{"compound": "BaCd2P2", "space_group": "P-3m1", "system": "+1.6% biaxial strain in the (0001) plane, other dimensions held", "method": "PBEsol", "remark": "doubtful", "effective mass of electrons [mₑ]": 0.05}
{"compound": "AlGaP2", "space_group": "P3m1", "system": "+2% biaxial strain in the (0001) plane", "method": "PBE+D4", "effective mass of electrons [mₑ]": 0.14}
{"compound": "Hf2N2S", "space_group": "P63/mmc, No. 194", "method": "LDA", "effective mass of electrons [mₑ]": 0.44}
{"compound": "BaAlBO3F2", "space_group": "P-62c, No. 190", "system": "under uniaxial strain of -1.5% in the [0001] direction", "method": "r2SCAN", "effective mass of electrons [mₑ]": 0.46}